PBEsol run on Hf2TaNbGe2 (space group Immm) (remark: without LO-TO splitting) finished: highest phonon wavenumber at q = 0 (without LO–TO splitting) = 281 cm-1
r2SCANh+SOC run on Mg3Zn4Te7 (space group R3m) finished: calculated band gap = 2.1 eV
HSE06 run on Y3Sc2InN6 (space group P2/m) finished: average volume per atom = 13 Å³ per atom
HSE06 run on K2PdO2 (space group Immm) finished: calculated band gap = 3.3 eV
PBEsol run on Mn (space group R-3m), pressure: 5 GPa finished: lowest optical phonon frequency at Γ (imaginary shown as negative) = 136.2 cm-1
r2SCAN run on CuIn3Sb2Te2 (space group P-4m2), uniaxially strained by -2% along [100] finished: strain energy E_s = 2.535 meV/atom, uniaxial stress σ (positive in tension) = -1.245 GPa
r2SCAN run on K2CaCl4 (space group C2/m), -1% (010) biaxial strain (remark: without LO-TO splitting) finished: highest phonon wavenumber at q = 0 (without LO–TO splitting) = 260 cm-1
HSE06 run on In2PAs (space group C2/m) finished: calculated direct band gap = 0.903 eV
HSE06 run on LaW2Ge2C (space group P4/mmm) finished: calculated band gap = 0.0 eV
PBEsol run on full-Heusler Co2MnSb finished: average volume per atom = 13 Å³ per atom
M06-SX run on BaCuSi2 (space group R-3m) finished: calculated band gap = 0.0 eV
r2SCAN run on Cs4AgI3 (space group Cmmm), pressure: 4 GPa finished: calculated band gap = 1.8 eV
r2SCAN run on HgMn3S2Te2 (space group R3m), in the HgZn3S2Te2 lattice finished: density of states N(E) averaged over approximately E_F ± 0.2 eV = 0.222 states/eV per atom, electron spin polarization in an energy window around E_F = -73.47 %, maximum spin magnetic moment on a single atom = 4.430 μB
SOGGA11 run on SrZn2P2 (space group I4/mmm) finished: enthalpy of formation = -0.7 eV per atom
r2SCAN run on MgHg3RhNi (space group C2/m) finished: cell length a = 5.815 Å, unit cell dimension b = 9.148 Å, lattice parameter c = 5.261 Å, D_calc = 10.92 g/cm3, ⟨d_NN⟩ = 2.657 Å, lattice parameter β (conventional cell) = 121.1 degrees
r2SCAN run on Zn7Se6Te (space group R3m) finished: average volume per atom = 24 Å³ per atom
optB88-vdW run on LiZrSe2 (space group P-3m1) finished: average volume per atom = 20 Å³ per atom
rVV10 run on C2INO (space group P-1) finished: lowest optical phonon frequency at Γ (imaginary shown as negative) = 34.30 cm-1
PET-MAD-S 1.6 (machine-learned potential) run on FrRbTiCl6 (space group F-43m) finished: shear modulus (VRH average) = 8.73 GPa, Young's modulus E in the Hill approximation = 22.37 GPa, C11 = 26.61 GPa, C12 = 12.38 GPa, C44 = 10.00 GPa, ν_H = 0.282
SevenNet-0 (machine-learned potential) run on TiW3 (space group Immm), on the lattice of TiCr3 (remark: doubtful: it relaxed to a cell whose proportions differ from the given one's by over 8%; without LO-TO splitting) finished: highest phonon wavenumber at q = 0 (without LO–TO splitting) = 408 cm-1
OFR2 run on MoBiAs (space group C2/m) finished: density of states N(E) averaged over approximately E_F ± 0.2 eV = 0.659 states/eV per atom
LDA run on Cu3PSSe3 (space group Cm) finished: enthalpy of formation = -0.2 eV per atom
SevenNet-0 (machine-learned potential) run on Zr2GaC (space group P63/mmc) finished: enthalpy of formation = -0.8 eV per atom
HSE06 run on KRb3Sr4Bi3As (space group I4mm) finished: maximum phonon frequency at Γ (simulation cell) = 150.6 cm-1, ΔE_mix vs. I4mm KRb3Sr4Bi4 and I4mm KRb3Sr4As4 = 8.411 meV/atom